DFT results

We ran r2SCAN on RbCdAsO4 (R-3) and found that its mean atomic volume is 17.8 Å3/atom. When tetragonal La-Ta-Ru compound LaTa2Ru3 (P4/mmm) is calculated with r2SCAN, the mean atomic volume is 17.9 Å3/atom. When rhombohedral Ti-Fe-Sn compound Ti3Fe8Sn (R3m) is calculated with r2SCAN, the mean atomic volume is 13.6 Å3/atom. We ran r²SCAN+U+rVV10 on Rb2CaVCl6 (Fm-3m) and found that its mean atomic volume is 27.1 Å3/atom.